Task: estimate the r2SCAN+rVV10//rev-vdW-DF2 result for HCOOH* decomposition to CHOH* + O* over Rh(111) in the presence of coadsorbed ethylcyclopentadienyl (EtCp) at 1.9 nm⁻² (1.57 nm² cell) (remark: the same calculation in rev-vdW-DF2 missed its lab check on clean surfaces' barriers; any barrier to entering the layer is left out; the slab's lower magnetic state isn't used).
Answer: transition-state level on the energy profile, with the gas-phase reactant as zero 0.10 eV

Q: What does PBEsol + Kubo-Greenwood give for Ni lattice sites left vacant at random in Ni3Al (trinickel aluminide) in Pm-3m (2.9 per 100 lattice sites, or 4% of the Ni sites, begun with parallel moments, atoms at rest, averaged over directions, two spin channels in parallel) (remark: the extrapolation to zero broadening is over 20% unsure; spin mixing could raise it; spin-orbit coupling, which is left out, would probably raise it; any ferromagnetism of this host is weak, and may not be real)?
A: The residual (zero-temperature) resistivity is 23.4 μΩ-cm and the ρ_res/c (c = defect concentration) is 8.1 μΩ cm per % of sites.